{"compound": "SnGe", "space_group": "C2/m", "system": "+1.5% biaxial strain in the (010) plane", "method": "GFN1-xTB (tight binding)", "remark": "without LO-TO splitting", "highest phonon wavenumber at q = 0 (without LO–TO splitting) [1/cm]": 198}
{"compound": "TaNbV", "space_group": "No. 74", "method": "PET-OMat-S (machine-learned potential)", "remark": "without LO-TO splitting", "highest phonon wavenumber at q = 0 (without LO–TO splitting) [1/cm]": 367}
{"compound": "Cd2Bi", "space_group": "P6/mmm", "method": "PET-OMat-S (machine-learned potential)", "remark": "without LO-TO splitting", "highest phonon wavenumber at q = 0 (without LO–TO splitting) [1/cm]": 121}
{"compound": "L12 Cu3Ag", "space_group": "No. 221", "system": "-2% biaxial strain in the (001) plane", "method": "r2SCAN", "remark": "without LO-TO splitting", "highest phonon wavenumber at q = 0 (without LO–TO splitting) [1/cm]": 237}
{"compound": "Sr2CdGeO5", "space_group": "No. 25", "method": "MACE-MPA-0 (machine-learned potential)", "remark": "without LO-TO splitting", "highest phonon wavenumber at q = 0 (without LO–TO splitting) [1/cm]": 795}
{"compound": "ordered K0.5Li0.5TaO3", "space_group": "No. 65", "method": "PBEsol", "remark": "without LO-TO splitting", "highest phonon wavenumber at q = 0 (without LO–TO splitting) [1/cm]": 915}
{"compound": "ordered Sn0.5Si0.5O2", "space_group": "No. 186", "method": "rigid-ion Morse (force field)", "remark": "without LO-TO splitting", "highest phonon wavenumber at q = 0 (without LO–TO splitting) [1/cm]": 1031}
{"compound": "Al3P2As", "space_group": "No. 156", "system": "+1.5% uniaxial strain along [0001], other dimensions held", "method": "PBEsol", "remark": "without LO-TO splitting", "highest phonon wavenumber at q = 0 (without LO–TO splitting) [1/cm]": 423}